First-principles data

At the r²SCAN level, K2 Li2 Pu1 S4 in C2/m shows an electron DOS mass mde of 14 m0, a 300 K effective density of conduction-band states NC of 1.4e+21 per cm³, a splitting between the lowest CB and the next like-spin CB of 0.04 eV, an effective hole mass of 3.7 m0, a mh* (DOS) of 6.8 m0 and a NV (300 K) of 4.5e+20 per cm³.
At the r²SCAN level, Bi1 Nb1 O6 Sr1 in P-31c shows an electron DOS mass mde of 1.7 m0, a 300 K effective density of conduction-band states NC of 5.5e+19 per cm³, a CB1–CB2 separation of 0.00 eV, an effective hole mass of 6.1 m0, a mh* (DOS) of 9.6 m0 and a NV (300 K) of 7.4e+20 per cm³.
At the r2SCAN+rVV10 level, Br12 Ca4 Cs1 Li3 in Im-3 shows an electron DOS mass mde of 0.35 m0, a 300 K effective density of conduction-band states NC of 5.2e+18 per cm³, a CB1–CB2 separation of 0.34 eV, an effective hole mass of 2.3 m0, a mh* (DOS) of 5.2 m0 and a NV (300 K) of 3e+20 per cm³.
According to r²SCAN, Rb1 Rh1 Se2 in R-3m has an electron DOS mass mde of 1.2 m0, a 300 K effective density of conduction-band states NC of 3.4e+19 per cm³, a CB1–CB2 separation of 1.03 eV, an effective hole mass of 1.2 m0, a mh* (DOS) of 5.0 m0 and a NV (300 K) of 2.8e+20 per cm³.
At the r²SCAN level, CdPdNpO6 in P-31c shows an electron DOS mass mde of 11 m0, a 300 K effective density of conduction-band states NC of 8.7e+20 per cm³, a splitting between the lowest CB and the next like-spin CB of 0.00 eV, an effective hole mass of 38 m0, a mh* (DOS) of 27 m0 and a NV (300 K) of 3.6e+21 per cm³.
According to r²SCAN, Am1 C1 Cl1 N2 in P21/m has an electron DOS mass mde of 9.6 m0, a 300 K effective density of conduction-band states NC of 7.5e+20 per cm³, a splitting between the lowest CB and the next like-spin CB of 0.00 eV, an exchange splitting between the conduction band minima of the two spin channels of 2.66 eV, an effective hole mass of 2.1 m0 and a mh* (DOS) of 2.2 m0.
According to r²SCAN, Ag1 F8 Hg2 Mg1 in P-1 has an electron DOS mass mde of 24 m0, a 300 K effective density of conduction-band states NC of 2.9e+21 per cm³, a splitting between the lowest CB and the next like-spin CB of 0.88 eV, an effective hole mass of 18 m0, a mh* (DOS) of 14 m0 and a NV (300 K) of 1.4e+21 per cm³.
At the r2SCAN+U+rVV10 level, Cl8 Cs3 Mn2 Tl1 in P-3m1 shows an electron DOS mass mde of 7.5 m0, a 300 K effective density of conduction-band states NC of 5.1e+20 per cm³, a splitting between the lowest CB and the next like-spin CB of 0.14 eV, an effective hole mass of 8.1 m0, a mh* (DOS) of 7.7 m0 and a NV (300 K) of 5.4e+20 per cm³.
At the r2SCAN+rVV10 level, C14H18N4O12Zn in P-1 shows an electron DOS mass mde of 2.7 m0, a 300 K effective density of conduction-band states NC of 1.1e+20 per cm³, a CB1–CB2 separation of 0.30 eV, an effective hole mass of 8.7 m0, a mh* (DOS) of 11 m0 and a NV (300 K) of 9.2e+20 per cm³.
According to r²SCAN, MgP6N12H4 in Cmce has an electron DOS mass mde of 0.67 m0, a 300 K effective density of conduction-band states NC of 1.4e+19 per cm³, a CB1–CB2 separation of 0.13 eV, an effective hole mass of 2.2 m0, a mh* (DOS) of 3.9 m0 and a NV (300 K) of 2e+20 per cm³.
According to r2SCAN+rVV10, C11H14N4 in P-1 has an electron DOS mass mde of 10 m0, a 300 K effective density of conduction-band states NC of 8.4e+20 per cm³, a CB1–CB2 separation of 0.10 eV, an effective hole mass of 7.9 m0, a mh* (DOS) of 8.5 m0 and a NV (300 K) of 6.2e+20 per cm³.
According to r²SCAN, Ag1 Cu1 Se2 Sr1 in C2/m has an electron DOS mass mde of 0.17 m0, a 300 K effective density of conduction-band states NC of 1.8e+18 per cm³, a CB1–CB2 separation of 0.29 eV, an effective hole mass of 0.50 m0, a mh* (DOS) of 1.7 m0 and a NV (300 K) of 5.4e+19 per cm³.